Calculated properties

GeSiO₄ [No. 65] by PBE (remark: doubtful: it includes the strain energy of another functional's geometry) => energy relative to the ordered P4̄21m structure 3.908 meV per atom